Within LAK on r²SCAN geometries, an In atom (bonded to 5 O; 2.78 Å from the defect) at interstitial H (charge -1; as a hydroxyl; nearest metals In at 2.6 Å, In at 2.6 Å, Ga at 2.7 Å, Ga at 2.8 Å and In at 2.8 Å) in amorphous InGaZnO4 of low density (5.24 g/cm³) (remark: such values missed their lab check, which had only other elements; a learned potential made the glass; metals trap two of the electrons, and in HSE06 such forms are almost never as stable as charge +1) is found to have a ¹¹⁵In quadrupolar coupling constant C_Q of -313 MHz.
Within HSE06 on r²SCAN geometries, an In atom (bonded to 6 O; 3.45 Å from the defect) at interstitial H (charge +1; as a hydroxyl; nearest metals In at 2.6 Å, Ga at 2.8 Å, In at 2.8 Å, Ga at 3.0 Å and Ga at 3.0 Å) in amorphous In-Ga-O with In:Ga = 1:1 (remark: such values missed their lab check, which had only other elements; a learned potential made the glass) is found to have a ¹¹⁵In quadrupolar coupling constant C_Q of -271 MHz.